compound	case	theory	eQV_zz/h (⁶⁷Zn) [MHz]	Voronoi atomic spin population ρ [electrons]
ZnO	nearest-neighbor V_Zn–F_O pair, charge +1, spin 1, about Cs symmetry, nucleus: Zn with 4 O at 1.94 to 2.00 Å, 2.0 Å from the atom with the most spin, mean of 2 alike	DD-PBE0 on HSE06 geometries	16.6	0.006